Ca2Mg7NiTe9 (R3m)
functional: r²SCAN+rVV10
net magnetic moment: 0.00 μB per atom

NaSnP (R3m)
functional: the RPA on parting layers (on PBEsol's orbitals, with r²SCAN+rVV10's spacing and relaxation)
exfoliation energy by the RPA: 64.2 meV/Å²

K₃TlNbO₃F₃ (Amm2)
functional: r²SCAN+rVV10
formation energy: -2.69 eV per atom

W17FeSi36 (P4/mmm), interstitial H
functional: DFT-r2SCAN
binding energy of one added H atom: -1.34 eV
volume that one added H atom takes up: 3.7 Å³
change of the cell's net moment with one H atom added: 0.02 μB

Ag₃BiCu₃O₈ (C2/m)
functional: DFT-r2SCAN
volume: 15.0 Å³ per atom

TiV₂CrTc₂ (Cmmm)
functional: DFT-r2SCAN
remark: the magnetic order is undecided
largest atomic moment: 1.93 μB
magnetisation: 0.17 T
size of the spin polarisation at Fermi level: 50 %
lead of parallel spins over the best other order: 0.0 meV per magnetic atom

Ni₃CuN (Pm3̄m), double counting: fixed, kelvin: 600
functional: r²SCAN+DMFT at 600 K with a fixed double counting, paramagnetic
paramagnet's gap by DMFT: 0.0 eV
observed: Ni3CuN (perovskite, Pm-3m): band gap = 0 eV (a metal, no gap)

Pa₂CuAu₃ (Fmmm)
functional: DFT-r2SCAN
bulk modulus: 134 GPa

Ca₃Ge₂S₂ (R3̄m)
functional: DFT-r2SCAN
net magnetic moment: 0.00 μB per atom

Y₆WO₁₂ (R3̄)
functional: DFT-HSE06
formation energy: -3.46 eV per atom
observed: formation enthalpy = -6694 kJ/mol

Pt₂CuHg₂ (010) surface (Cmmm)
functional: RPBE
remark: relaxed again to a volume 13% larger than its try's
adsorption energy of O by RPBE: 2.52 eV
adsorption energy of OOH by RPBE: 4.06 eV
adsorption energy of O less that of OOH by RPBE: -1.53 eV

Y₃Os (Pnma), elements: metals
functional: DFT-r2SCAN
energy of the cheapest swap of two unlike atoms: 4.24 eV